1. amorphous indium gallium zinc oxide with an atomic ratio of In:Ga:Zn = 3:2:1, O atom (neighbours Ga at 1.85 Å (which has 4 O), Zn at 1.95 Å (4 O), In at 2.23 Å (5 O); 2.53 Å from the defect) at interstitial H (charge -1; as H on metal; nearest metals In at 1.8 Å, Zn at 2.1 Å, Ga at 2.7 Å, Zn at 3.1 Å and Ga at 3.5 Å): r2SCAN ΔSCF (remark: not checked against measurements; a learned potential made the glass; usually not the lowest form at this charge; without the cell's charged background, about 0.2 eV higher per unit of positive charge) O 1s core-level shift (CLS) from the mean O binding energy in the pristine film -0.38 eV
2. model of the nitrided Si(110)–SiO2 interface, O atom (bonded to 2 Si at 1.62 Å with an angle of 128°; 3.1 Å from the defect's centre; 2.1 Å into the amorphous SiO2 from the interface) at an N dangling bond (backed by two Si) with O in place of the N (charge 0; 0.1 Å into the amorphous SiO2 from the interface) in a stack: PBEsol ΔSCF on HSE06 geometries (remark: atoms' shifts narrowly missed their lab check; one small model of the interface) oxygen 1s binding energy minus its average over the interior of the amorphous SiO2 lacking the defect -0.33 eV, oxygen 1s chemical shift excluding final-state screening, referred to the average photoemission line inside the amorphous SiO2 film without the defect -0.09 eV, final-state contribution to the O 1s core-level shift relative to the mean line inside defect-free amorphous SiO2 -0.24 eV
3. amorphous SiO2 on (-201) β-Ga2O3, O atom (bonded to 1 Si at 1.59 Å and 1 Ga at 1.81 Å with an angle of 137°; 3.1 Å from the defect's centre; 1.1 Å into the amorphous SiO2 from the interface) at interstitial H (charge -1; 1.1 Å into the β-Ga2O3 from the interface) in a stack: r2SCAN ΔSCF on HSE06 geometries (remark: atoms' shifts narrowly missed their lab check; one small model of the interface; includes a wider rearrangement of the stack; a lower structure may be missing) O 1s chemical shift relative to the same atom in the absence of the defect -2.23 eV
4. bare Mo(110) slab, O atom (bonded to C and Si) of intact adsorbed (3-aminopropyl)triethoxysilane, coverage 0.65 per nm²: RPBE ΔSCF on r2SCAN+rVV10 geometries (remark: not checked against measurements; the hole is probably overscreened in this small cell; a charge-transfer final state, so the main line may lie higher) core-level O 1s binding-energy shift (relative to O bonded to C and Si in gaseous APTES, after adding the adsorbate-free surface's work function) 0.18 eV